First-principles data

| formula | symmetry | method | result |
|---|---|---|---|
| tetragonal Nb4RhPt3 | P4/mmm | r2SCAN | interband ε_2 at 0.5 eV 49; interband ε_2 at 0.75 eV 33; interband ε_2 at 1 eV 32; interband ε_2 at 1.25 eV 33; interband ε_2 at 1.5 eV 38; interband ε_2 at 2 eV 34 |
| hexagonal TaCoRu | P6_3/mmc | r2SCAN | σ_abs/V for a small spherical nanoparticle in water at λ = 400–700 nm 8.2 μm²/μm³; σ_abs/V for a small spherical nanoparticle in water at λ = 700–1350 nm 3.6 μm²/μm³ |
| rhombohedral KEuBr3 | R-3 | r2SCAN+rVV10 | m(Eu) 6.90 Bohr magnetons |
| MgNb4Rh5 | P4/mmm | r2SCAN | L* value 83; colour parameter a* -1; yellowness (b*) 5; C*_ab 5 |
| cubic Ca12Ag6Ga | Im-3 | r2SCAN | Ag 4d PDOS per atom integrated over occupied states 9.9; occupied Ag 4d band center relative to the Fermi level -5.12 eV; Ga 4s PDOS per atom integrated over occupied states 1.7; occupied Ga 4s band center relative to the Fermi level -5.41 eV; Ga 4p PDOS per atom integrated over occupied states 3.7; occupied Ga 4p band center relative to the Fermi level -0.98 eV |
| La2CoIr3As4 | P-4m2 | r2SCAN | cell volume per atom 18.6 Å3/atom |
| monoclinic CoAl2Si2 | C2/m | r2SCAN | Co–Si nearest-neighbor distance 2.27 Å; Co–Al nearest-neighbor distance 2.42 Å |
| Au4GaSn2Sb | P2/m | r2SCAN | Au–Ga nearest-neighbor distance 2.71 Å; Au–Sn nearest-neighbor distance 2.80 Å; Au–Sb nearest-neighbor distance 2.81 Å |
| monoclinic C12H8N4S4Zn | C2/c | r2SCAN+rVV10 | electron effective mass for density of states calculations 9.9 m0; conduction-band effective DOS at room temperature 7.8e+20 cm^-3; gap to the next-higher conduction band 0.00 eV; m_h 18 m0; m_h* (DOS) 15 m0; VB effective density of states at room temperature 1.4e+21 cm^-3 |
| BaLaCu2Sb2 | P-3m1 | r2SCAN+rVV10 | Cu 3d PDOS per atom integrated over occupied states 9.8; occupied Cu 3d band center relative to the Fermi level -3.36 eV; Sb 5s PDOS per atom integrated over occupied states 1.6; occupied Sb 5s band center relative to the Fermi level -9.87 eV; Sb 5p PDOS per atom integrated over occupied states 4.2; occupied Sb 5p band center relative to the Fermi level -2.97 eV |
| HoRhGe2 | Immm | r2SCAN | Rh–Ge nearest-neighbor distance 2.43 Å; minimum Ge–Ge interatomic distance 2.45 Å; Ho–Ge nearest-neighbor distance 2.94 Å; Ho–Rh nearest-neighbor distance 3.15 Å |
| Tl2(SH)Cl | P21/m | r2SCAN+rVV10 shifted to the HSE06 gap | long-wavelength index of refraction 2.41; high-frequency dielectric constant ε_∞ 5.79; index of refraction at 589 nm 2.62; long-wavelength refractive-index anisotropy 0.199; birefringence at 589 nm 0.320; direct optical absorption onset E_onset at 1 μm⁻¹ 2.47 eV |
| B2 YMg | Pm-3m | r2SCAN | interband ε_2 at 3 eV 8.2; interband ε_2 at 5 eV 7.1 |
| hexagonal Ba2Au2BiSb | P-6m2 | r2SCAN+rVV10 | cell volume per atom 31.5 Å3/atom |
| Mg2ZnN2 | I4/mmm | r2SCAN | hydrostatic pressure coefficient of the energy gap -23.9 meV/GPa; calculated slope of E_g versus the natural logarithm of volume 2.82 eV; calculated derivative of the smallest direct gap with respect to ln V 2.51 eV; bulk modulus B 118 GPa |
| Co(NH3)2Cl2 | C2/m | r2SCAN+U+rVV10 shifted to the HSE06 gap | long-wavelength index of refraction 1.71; high-frequency dielectric constant ε_∞ 2.93; index of refraction at 589 nm 1.73; long-wavelength refractive-index anisotropy 0.069; birefringence at 589 nm 0.075; Abbe number V_d 45 |